Simulation summary

| crystal | symmetry | method | remark | NaH–RbH mixing energy (P63/mmc endmembers as reference) [meV/atom] |
|---|---|---|---|---|
| ordered Rb0.5Na0.5H | No. 38 | r2SCAN meta-GGA | doubtful: the cell and its end members may not have kept one structure | 54.62 |